Simulation summary

CdSrCs<sub>2</sub>Cl<sub>6</sub> (Fm-3m, No. 225), neutral Cl vacancy (VCl), 30-atom cell by r2SCAN => mean outward shift of the defect site's first shell of neighbours -0.263 Å, largest shift of a host atom 0.624 Å
AgPt<sub>9</sub>Ta<sub>2</sub> (P4/mmm, No. 123), neutral Pt vacancy (VPt) (site 3 of 4), 24-atom cell by r2SCAN => mean outward shift of the defect site's first shell of neighbours -0.046 Å, largest shift of a host atom 0.084 Å
Ti<sub>2</sub>Ca<sub>2</sub>BaH<sub>14</sub> (I4/mmm, No. 139), neutral H vacancy (VH) (4-fold site), 38-atom cell by HSE06 => mean outward shift of the defect site's first shell of neighbours -0.129 Å, largest shift of a host atom 0.337 Å
AgCeAs<sub>2</sub> (P4/nmm, No. 129), neutral Ce vacancy (VCe), 32-atom cell by PBEsol => mean outward shift of the defect site's first shell of neighbours -0.043 Å, largest shift of a host atom 0.122 Å
Co<sub>4</sub>Ir<sub>2</sub>MoTa (Amm2, No. 38), neutral Ta vacancy (VTa), 32-atom cell by r2SCAN => mean outward shift of the defect site's first shell of neighbours -0.066 Å, largest shift of a host atom 0.125 Å
Ni<sub>7</sub>Pt<sub>2</sub>Ca<sub>3</sub> (R-3m, No. 166), neutral Ca vacancy (VCa) (16-fold site), 36-atom cell by PBEsol => mean outward shift of the defect site's first shell of neighbours -0.042 Å, largest shift of a host atom 0.273 Å
Ta4Al5 (I4/mmm), neutral Al vacancy (next to 8 Al and 4 Ta), 27-atom cell by r2SCAN => mean outward shift of the defect site's first shell of neighbours -0.032 Å, largest shift of a host atom 0.051 Å
ZnPd<sub>14</sub>Sc (P4/mmm, No. 123), neutral Pd vacancy (VPd) (site 2 of 5), 32-atom cell by r2SCAN => mean outward shift of the defect site's first shell of neighbours -0.032 Å, largest shift of a host atom 0.048 Å
Co<sub>6</sub>IrTi (P4/mmm, No. 123), neutral antisite Co on the Ir sublattice (CoIr), 32-atom cell by r2SCAN (remark: doubtful) => mean outward shift of the defect site's first shell of neighbours -0.043 Å, largest shift of a host atom 0.045 Å
RuHf<sub>2</sub>Ge<sub>2</sub> (P4/mbm, No. 127), neutral antisite Hf on the Ru sublattice (HfRu), 30-atom cell by r2SCAN => mean outward shift of the defect site's first shell of neighbours 0.073 Å, largest shift of a host atom 0.240 Å
Ru<sub>2</sub>LaBaGe<sub>2</sub> (P4mm, No. 99), neutral antisite Ru on the Ge sublattice (RuGe) (site 1 of 2), 24-atom cell by r2SCAN => mean outward shift of the defect site's first shell of neighbours -0.007 Å, largest shift of a host atom 0.187 Å
AgPd<sub>5</sub> (P4/mmm, No. 123), neutral Pd vacancy (VPd) (site 2 of 3), 54-atom cell by r2SCAN => mean outward shift of the defect site's first shell of neighbours -0.037 Å, largest shift of a host atom 0.061 Å
Zn<sub>3</sub>AuIr<sub>2</sub> (Cmmm, No. 65), neutral antisite Zn on the Ir sublattice (ZnIr), 24-atom cell by r2SCAN (remark: doubtful: the result may have an error that comes from the set-up or the analysis) => mean outward shift of the defect site's first shell of neighbours 0.004 Å
Hf3Zr2Se6Te4 (P3m1), neutral Se-on-Te antisite (site 1 of 4), 45-atom cell by r2SCAN+D3(BJ) => mean outward shift of the defect site's first shell of neighbours -0.064 Å, largest shift of a host atom 0.067 Å
Cd2ZnTe3 (P1), neutral Zn vacancy, 36-atom cell by r2SCAN => mean outward shift of the defect site's first shell of neighbours -0.132 Å, largest shift of a host atom 0.167 Å
ZrSc<sub>6</sub>Se<sub>8</sub> (I4/mmm, No. 139), neutral Se vacancy (VSe) (6-fold site), 30-atom cell by r2SCAN => mean outward shift of the defect site's first shell of neighbours -0.007 Å, largest shift of a host atom 0.122 Å
ZrTi3N (Pm-3m), neutral Ti vacancy, 40-atom cell by r2SCAN => mean outward shift of the defect site's first shell of neighbours 0.022 Å, largest shift of a host atom 0.119 Å
hcp Cd, neutral monovacancy (VCd), 36-atom cell by r2SCAN => mean outward shift of the defect site's first shell of neighbours -0.111 Å, largest shift of a host atom 0.192 Å
ScNi2Au (P4/mmm), neutral Sc-on-Au antisite, 32-atom cell by r2SCAN => mean outward shift of the defect site's first shell of neighbours 0.036 Å, largest shift of a host atom 0.102 Å
RhIr<sub>2</sub> (P4/mmm, No. 123), neutral antisite Ir on the Rh sublattice (IrRh), 54-atom cell by r2SCAN => mean outward shift of the defect site's first shell of neighbours -0.004 Å, largest shift of a host atom 0.006 Å
Si<sub>8</sub>C<sub>7</sub>Ge (F-43m, No. 216), neutral antisite Ge on the Si sublattice (GeSi) (3-fold site), 64-atom cell by r2SCAN => mean outward shift of the defect site's first shell of neighbours 0.072 Å, largest shift of a host atom 0.072 Å
GaZr<sub>4</sub>C<sub>3</sub> (P6<sub>3</sub>/mmc, No. 194), neutral C vacancy (VC) (site 1 of 2), 48-atom cell by r2SCAN => mean outward shift of the defect site's first shell of neighbours 0.104 Å, largest shift of a host atom 0.105 Å
AlGa<sub>4</sub>N<sub>2</sub>As<sub>3</sub> (R3m, No. 160), neutral As vacancy (VAs) (site 2 of 3), 30-atom cell by r2SCAN => mean outward shift of the defect site's first shell of neighbours -0.258 Å, largest shift of a host atom 0.437 Å
SnPbSSe (Cm, No. 8), neutral Se vacancy (VSe) (site 2 of 2), 36-atom cell by r2SCAN => mean outward shift of the defect site's first shell of neighbours -0.134 Å, largest shift of a host atom 0.710 Å
Ru<sub>3</sub>TiP<sub>2</sub> (Pmc2<sub>1</sub>, No. 26), neutral antisite Ru on the P sublattice (RuP) (next to 8 Ru and 1 Ti), 24-atom cell by r2SCAN => mean outward shift of the defect site's first shell of neighbours 0.019 Å, largest shift of a host atom 0.181 Å
Tl<sub>2</sub>SeBr<sub>6</sub> (I4/m, No. 87), neutral Se vacancy (VSe), 36-atom cell by r2SCAN => mean outward shift of the defect site's first shell of neighbours -0.110 Å, largest shift of a host atom 1.788 Å
Al<sub>3</sub>Cu<sub>2</sub>Ir<sub>2</sub>Ru<sub>3</sub> (P-1, No. 2), neutral Ru vacancy (VRu) (8-fold site), 30-atom cell by r2SCAN => mean outward shift of the defect site's first shell of neighbours -0.112 Å, largest shift of a host atom 0.172 Å
BiPtLa (P6<sub>3</sub>mc, No. 186), neutral Pt vacancy (VPt), 54-atom cell by r2SCAN => mean outward shift of the defect site's first shell of neighbours -0.094 Å, largest shift of a host atom 0.439 Å
Ag<sub>2</sub>RuV (P4/nmm, No. 129), neutral antisite Ru on the Ag sublattice (Ru<sub>Ag</sub>) (next to 8 Ag and 4 Ru), 32-atom cell by r2SCAN => mean outward shift of the defect site's first shell of neighbours -0.050 Å, largest shift of a host atom 0.097 Å
Ir6CoNi (C2/m), neutral Ir vacancy (next to 2 Co, 8 Ir and 2 Ni), 32-atom cell by PBEsol => mean outward shift of the defect site's first shell of neighbours -0.036 Å, largest shift of a host atom 0.062 Å
Ca2RuAgO6 (R3), neutral Ag vacancy, 40-atom cell by r2SCAN => mean outward shift of the defect site's first shell of neighbours 0.066 Å, largest shift of a host atom 0.188 Å
Ir<sub>3</sub>Ru<sub>3</sub>W<sub>2</sub> (Pm, No. 6), neutral W vacancy (VW) (site 1 of 2), 32-atom cell by r2SCAN => mean outward shift of the defect site's first shell of neighbours -0.018 Å, largest shift of a host atom 0.081 Å